Computed values

Within a collision-limit estimate on ωB97M(2)//PBE0-D3(BJ), the gas-phase reaction As(NMe2)3 → As(NMe2)2 + NMe2 (remark: not checked against measurements) is found to have a log10 of an upper bound on the high-pressure rate constant in s⁻¹ (200 °C) of -6.8, a log10 of an upper bound on the high-pressure rate constant in s⁻¹ (300 °C) of -2.1 and a log10 of an upper bound on the high-pressure rate constant in s⁻¹ (400 °C) of 1.2. Within a collision-limit estimate on ωB97M(2)//PBE0-D3(BJ), the gas-phase reaction [GaCl2(OtBu)]2 → 2 GaCl2(OtBu) (remark: not checked against measurements) is found to have a log10 of an upper bound on the high-pressure rate constant in s⁻¹ (200 °C) of -6.4, a log10 of an upper bound on the high-pressure rate constant in s⁻¹ (300 °C) of -1.6 and a log10 of an upper bound on the high-pressure rate constant in s⁻¹ (400 °C) of 1.7. the gas-phase reaction ScCp2(NCO) → ScCp2 + NCO was studied in a collision-limit estimate on ωB97M(2)//PBE0-D3(BJ) (remark: not checked against measurements), where its log10 of an upper bound on the high-pressure rate constant in s⁻¹ (200 °C) equals -36.5, its log10 of an upper bound on the high-pressure rate constant in s⁻¹ (300 °C) equals -26.9 and its log10 of an upper bound on the high-pressure rate constant in s⁻¹ (400 °C) equals -20.1. the gas-phase reaction [Mg(SH)2]2 → 2 Mg(SH)2 was studied in a collision-limit estimate on r²SCAN-D4//PBE0-D3(BJ) (remark: not checked against measurements), where its log10 of an upper bound on the high-pressure rate constant in s⁻¹ (200 °C) equals -1.5, its log10 of an upper bound on the high-pressure rate constant in s⁻¹ (300 °C) equals 2.0 and its log10 of an upper bound on the high-pressure rate constant in s⁻¹ (400 °C) equals 4.4. Within a collision-limit estimate on CCSD(T)//PBE0-D3(BJ), the gas-phase reaction AlCpCl2 → AlCl2 + Cp (remark: not checked against measurements) is found to have a log10 of an upper bound on the high-pressure rate constant in s⁻¹ (200 °C) of -17.3, a log10 of an upper bound on the high-pressure rate constant in s⁻¹ (300 °C) of -10.9 and a log10 of an upper bound on the high-pressure rate constant in s⁻¹ (400 °C) of -6.4. Within a collision-limit estimate on ωB97M-V//PBE0-D3(BJ), the gas-phase reaction GeMe2Cl2 → GeMe2Cl + Cl (remark: not checked against measurements) is found to have a log10 of an upper bound on the high-pressure rate constant in s⁻¹ (200 °C) of -28.5, a log10 of an upper bound on the high-pressure rate constant in s⁻¹ (300 °C) of -20.6 and a log10 of an upper bound on the high-pressure rate constant in s⁻¹ (400 °C) of -14.9. Within a collision-limit estimate on ωB97M-V//PBE0-D3(BJ), the gas-phase reaction [Ge(NMe2)2]2 → 2 Ge(NMe2)2 (remark: not checked against measurements) is found to have a log10 of an upper bound on the high-pressure rate constant in s⁻¹ (200 °C) of 10.7 and a log10 of an upper bound on the high-pressure rate constant in s⁻¹ (300 °C) of 12.2. the gas-phase reaction SeMe(NHMe) → SeMe + NHMe was studied in a collision-limit estimate on ωB97M(2)//PBE0-D3(BJ) (remark: not checked against measurements), where its log10 of an upper bound on the high-pressure rate constant in s⁻¹ (200 °C) equals -6.7, its log10 of an upper bound on the high-pressure rate constant in s⁻¹ (300 °C) equals -2.3 and its log10 of an upper bound on the high-pressure rate constant in s⁻¹ (400 °C) equals 0.7. the gas-phase reaction AgCl(PMe3) → AgCl + PMe3 was studied in a collision-limit estimate on ωB97M-V//PBE0-D3(BJ) (remark: not checked against measurements), where its log10 of an upper bound on the high-pressure rate constant in s⁻¹ (200 °C) equals -0.9, its log10 of an upper bound on the high-pressure rate constant in s⁻¹ (300 °C) equals 2.3 and its log10 of an upper bound on the high-pressure rate constant in s⁻¹ (400 °C) equals 4.6. the gas-phase reaction InCl3(NCMe) → InCl3 + MeCN (NCMe: acetonitrile) was studied in a collision-limit estimate on ωB97M(2)//PBE0-D3(BJ) (remark: not checked against measurements), where its log10 of an upper bound on the high-pressure rate constant in s⁻¹ (200 °C) equals 6.9, its log10 of an upper bound on the high-pressure rate constant in s⁻¹ (300 °C) equals 8.6 and its log10 of an upper bound on the high-pressure rate constant in s⁻¹ (400 °C) equals 9.9. Within a collision-limit estimate on CCSD(T)//PBE0-D3(BJ), the gas-phase reaction Li(acac) → Li + acac (acac: acetylacetonato) (remark: not checked against measurements) is found to have a log10 of an upper bound on the high-pressure rate constant in s⁻¹ (200 °C) of -35.5, a log10 of an upper bound on the high-pressure rate constant in s⁻¹ (300 °C) of -26.3 and a log10 of an upper bound on the high-pressure rate constant in s⁻¹ (400 °C) of -19.8. Within a collision-limit estimate on PBE0-D3(BJ), the gas-phase reaction Ru(C6H6)(chd) → Ru(C6H6) + chd (chd: 1,3-cyclohexadiene) (remark: not checked against measurements) is found to have a log10 of an upper bound on the high-pressure rate constant in s⁻¹ (200 °C) of -17.5, a log10 of an upper bound on the high-pressure rate constant in s⁻¹ (300 °C) of -11.0 and a log10 of an upper bound on the high-pressure rate constant in s⁻¹ (400 °C) of -6.4. the gas-phase reaction ReO3H → ReO3 + H was studied in a collision-limit estimate on r²SCAN-D4//PBE0-D3(BJ) (remark: not checked against measurements), where its log10 of an upper bound on the high-pressure rate constant in s⁻¹ (200 °C) equals -20.3, its log10 of an upper bound on the high-pressure rate constant in s⁻¹ (300 °C) equals -13.8 and its log10 of an upper bound on the high-pressure rate constant in s⁻¹ (400 °C) equals -9.2. the gas-phase reaction Sc(NCO)3 → Sc(NCO)2 + NCO was studied in a collision-limit estimate on PBE0-D3(BJ) (remark: not checked against measurements), where its log10 of an upper bound on the high-pressure rate constant in s⁻¹ (200 °C) equals -36.5, its log10 of an upper bound on the high-pressure rate constant in s⁻¹ (300 °C) equals -26.9 and its log10 of an upper bound on the high-pressure rate constant in s⁻¹ (400 °C) equals -20.0. the gas-phase reaction TaCl4(NMe2) → TaCl4 + NMe2 was studied in a collision-limit estimate on CCSD(T)//PBE0-D3(BJ) (remark: not checked against measurements), where its log10 of an upper bound on the high-pressure rate constant in s⁻¹ (200 °C) equals -15.6, its log10 of an upper bound on the high-pressure rate constant in s⁻¹ (300 °C) equals -9.6 and its log10 of an upper bound on the high-pressure rate constant in s⁻¹ (400 °C) equals -5.4. the gas-phase reaction Ti(NMe2)3(OMe) → Ti(NMe2)2(OMe) + NMe2 was studied in a collision-limit estimate on ωB97M-V//PBE0-D3(BJ) (remark: not checked against measurements; unsure, as CCSD(T) disagrees), where its log10 of an upper bound on the high-pressure rate constant in s⁻¹ (200 °C) equals -13.7, its log10 of an upper bound on the high-pressure rate constant in s⁻¹ (300 °C) equals -7.8 and its log10 of an upper bound on the high-pressure rate constant in s⁻¹ (400 °C) equals -3.7. Within a collision-limit estimate on PBE0-D3(BJ), the gas-phase reaction NbHCl4 → NbCl4 + H (remark: not checked against measurements) is found to have a log10 of an upper bound on the high-pressure rate constant in s⁻¹ (200 °C) of -3.4, a log10 of an upper bound on the high-pressure rate constant in s⁻¹ (300 °C) of 0.1 and a log10 of an upper bound on the high-pressure rate constant in s⁻¹ (400 °C) of 2.5. Within a collision-limit estimate on r²SCAN-D4//PBE0-D3(BJ), the gas-phase reaction Ge(NiPr2)4 → Ge(NiPr2)3 + NiPr2 (remark: not checked against measurements) is found to have a log10 of an upper bound on the high-pressure rate constant in s⁻¹ (200 °C) of 2.2, a log10 of an upper bound on the high-pressure rate constant in s⁻¹ (300 °C) of 5.6 and a log10 of an upper bound on the high-pressure rate constant in s⁻¹ (400 °C) of 7.9. the gas-phase reaction Hf(NEtMe)(OMe)3 → Hf(OMe)3 + NEtMe was studied in a collision-limit estimate on r²SCAN-D4//PBE0-D3(BJ) (remark: not checked against measurements), where its log10 of an upper bound on the high-pressure rate constant in s⁻¹ (200 °C) equals -17.3, its log10 of an upper bound on the high-pressure rate constant in s⁻¹ (300 °C) equals -10.6 and its log10 of an upper bound on the high-pressure rate constant in s⁻¹ (400 °C) equals -5.9. Within a collision-limit estimate on ωB97M-V//PBE0-D3(BJ), the gas-phase reaction ReO3F → ReO3 + F (remark: not checked against measurements) is found to have a log10 of an upper bound on the high-pressure rate constant in s⁻¹ (200 °C) of -38.9, a log10 of an upper bound on the high-pressure rate constant in s⁻¹ (300 °C) of -29.1 and a log10 of an upper bound on the high-pressure rate constant in s⁻¹ (400 °C) of -22.1. Within a collision-limit estimate on ωB97M-V//PBE0-D3(BJ), the gas-phase reaction AlH3(SMe2) → AlH3 + Me2S (remark: not checked against measurements) is found to have a log10 of an upper bound on the high-pressure rate constant in s⁻¹ (200 °C) of 7.2, a log10 of an upper bound on the high-pressure rate constant in s⁻¹ (300 °C) of 8.8 and a log10 of an upper bound on the high-pressure rate constant in s⁻¹ (400 °C) of 9.9. the gas-phase reaction [GaH2(vinyl)]2 → 2 GaH2(vinyl) was studied in a collision-limit estimate on ωB97M(2)//PBE0-D3(BJ) (remark: not checked against measurements), where its log10 of an upper bound on the high-pressure rate constant in s⁻¹ (200 °C) equals 9.4, its log10 of an upper bound on the high-pressure rate constant in s⁻¹ (300 °C) equals 11.2 and its log10 of an upper bound on the high-pressure rate constant in s⁻¹ (400 °C) equals 12.4. Within a collision-limit estimate on r²SCAN-D4//PBE0-D3(BJ), the gas-phase reaction MoCl2(OH)3 → MoCl(OH)3 + Cl (remark: not checked against measurements) is found to have a log10 of an upper bound on the high-pressure rate constant in s⁻¹ (200 °C) of -15.3, a log10 of an upper bound on the high-pressure rate constant in s⁻¹ (300 °C) of -9.7 and a log10 of an upper bound on the high-pressure rate constant in s⁻¹ (400 °C) of -5.8. the gas-phase reaction Co(iPr-amd)2 → Co(iPr-amd) + iPr-amd (iPr-amd: N,N'-diisopropylacetamidinato) was studied in a collision-limit estimate on r²SCAN-D4//PBE0-D3(BJ) (remark: not checked against measurements), where its log10 of an upper bound on the high-pressure rate constant in s⁻¹ (200 °C) equals -23.2, its log10 of an upper bound on the high-pressure rate constant in s⁻¹ (300 °C) equals -15.5 and its log10 of an upper bound on the high-pressure rate constant in s⁻¹ (400 °C) equals -10.0.